Boltzmann transport at a constant relaxation time (r²SCAN's bands fitted to HSE06's, with spin-orbit coupling) run on Cs4CdGa12Sb6P4 [I-43m, No. 217], temperature: 300, bands: hse06, doping: 19 finished: n-type Seebeck coefficient S (10¹⁹ cm⁻³, 300 K, CRTA) = -272 uV/K, transport effective mass at an electron density of 10¹⁹ cm⁻³ and 300 K = 0.23 m_e, n-type complexity factor Nv*K* at 300 K and n = 10¹⁹ cm⁻³ = 6.7, n-type PF_max (300 K, τ = 10 fs) = 12.8 μW/(cm K²), maximum n-type power factor along the best axis at 300 K (τ = 10 fs) = 12.8 μW/(cm K²), thermoelectric power factor (PF) anisotropy ratio, best/worst axis, with electron doping optimized for the best axis (T = 300 K) = 1.0
Boltzmann transport at a constant relaxation time (r²SCAN's bands fitted to HSE06's, with spin-orbit coupling) run on copper zinc titanium sulfide (Cu2ZnTiS4) [I-4, No. 82], temperature: 300, bands: hse06, doping: 19 finished: n-type Seebeck coefficient S (10¹⁹ cm⁻³, 300 K, CRTA) = -282 uV/K, transport effective mass at an electron density of 10¹⁹ cm⁻³ and 300 K = 0.88 m_e, n-type complexity factor Nv*K* at 300 K and n = 10¹⁹ cm⁻³ = 1.0, n-type PF_max (300 K, τ = 10 fs) = 4.0 μW/(cm K²), maximum n-type power factor along the best axis at 300 K (τ = 10 fs) = 6.4 μW/(cm K²), thermoelectric power factor (PF) anisotropy ratio, best/worst axis, with electron doping optimized for the best axis (T = 300 K) = 2.3